PBEsol gives an isolated sheet of Ga₂SeTe an electron band mass of 0.15 m_0.
PBEsol predicts that CuSbC2O6 in R-3 (at 4.5 GPa) (remark: doubtful) has an electron band mass of 1.71 m_0.
optB88-vdW gives Lu4Ti3O12 in R-3 (-3% biaxial strain in the (0001) plane) (remark: doubtful) an electron band mass of 1.87 m_0.
GFN1-xTB (tight binding) gives orthorhombic O₈Ti₃Zr in Cmmm, No. 65 (-2.4% biaxial strain in the (010) plane) (remark: doubtful) an electron band mass of 1.49 m_0.
PBE predicts that SnGe2N4 in Imma has an electron band mass of 0.16 m_0.
PBEsol gives KInS2 in R-3m (on the lattice of KLuS2) an electron band mass of 0.21 m_0.
r²SCAN predicts that SnSi3O8 in C2 has an electron band mass of 0.74 m_0.
rev-vdW-DF2 gives orthorhombic B₇InN₈ in Cmm2, No. 35 (at 4 GPa) an electron band mass of 0.86 m_0.
r²SCAN predicts that tetragonal Li₆O₈SiW in P4̄2m, No. 111 has an electron band mass of 2.46 m_0.
MS2 gives InGa4AlN6 in P3m1 (-2% uniaxial strain along [0001]) an electron band mass of 0.16 m_0.
PBEsol gives pyrochlore lutetium titanate an electron band mass of 0.94 m_0.
PBE predicts that monoclinic O₅SnW in Pm, No. 6 (+2.25% biaxial strain in the (010) plane) has an electron band mass of 0.40 m_0.
PBE predicts that trigonal LuO₃Y in P3m1, No. 156 (-3% biaxial strain in the (0001) plane, other dimensions held) has an electron band mass of 0.57 m_0.
r²SCAN predicts that trigonal Al₂LaO₆Y in P3̄m1, No. 164 has an electron band mass of 0.41 m_0.
WC predicts that o-hafnium oxide in Pca2₁, No. 29 (+0.8% biaxial strain in the (010) plane) has an electron band mass of 1.81 m_0.
LAK predicts that orthorhombic YAlO₃ (yttrium orthoaluminate) in Imma, No. 74 (+0.75% uniaxial strain along [001]) has an electron band mass of 0.81 m_0.
MS2 predicts that monoclinic HfPtS₄ in P2/m, No. 10 (-0.75% biaxial strain in the (100) plane) has an electron band mass of 0.44 m_0.
PBEsol gives orthorhombic BiCa₂NbO₆ in Pmm2, No. 25 (remark: doubtful) an electron band mass of 2.26 m_0.
PBEsol predicts that orthorhombic AgGaSSe in I2₁2₁2₁, No. 24 has an electron band mass of 0.08 m_0.
PBE gives monoclinic NbO₁₀Ta₂V in Pm, No. 6 (remark: doubtful) an electron band mass of 2.04 m_0.
r2SCAN+D3(BJ) predicts that monoclinic Mo₂S₃Te₅W₂ in Pm, No. 6 (+0.75% uniaxial strain along [100]) has an electron band mass of 0.65 m_0.
PBEsol gives CaZn2P2 in P-3m1 (-1% biaxial strain in the (0001) plane) an electron band mass of 0.33 m_0.
PBEsol+D3(BJ) predicts that In2GaAlS6 in R3 has an electron band mass of 0.11 m_0.
PBE predicts that rhombohedral LiNaNbO₆Ta in R3, No. 146 (-1.6% biaxial strain in the (0001) plane) has an electron band mass of 1.49 m_0.